Simulation summary

r2SCAN run on tetragonal GdPd₂Zr₂ [I4/mmm] finished: volume = 23 Å³ per atom
r2SCAN run on hexagonal LuY [P6̄m2], SL with (m, n) = (1, 1) finished: density of states within about 0.4 eV of the Fermi level = 1.557 states/eV per atom